Compound	Functional	Remark	r(C···O) of the scissile bond in the transition structure [Å]	Transition-state imaginary-mode wavenumber with immobile slab atoms, sign dropped [cm⁻¹]	q_ads(TS), net Bader charge [e]	E_ZPE(TS) − E_ZPE(IS) [eV]
splitting of COOH* into CO* + OH* on the mixed aluminum/ruthenium-terminated RuAl(110) surface	rev-vdW-DF2	the saddle is mainly another motion than the bond's breaking	1.43	83	-0.78	-0.05